Hf2RhPt9 (P4/mmm) was studied in r²SCAN, where its enthalpy of formation equals -0.75 eV per atom.